Calculated properties

Compound & Method & Energy per unit interface area [J/m2] \\
\hline
ScGe in contact with SiGe(110) & r²SCAN & 0.931 \\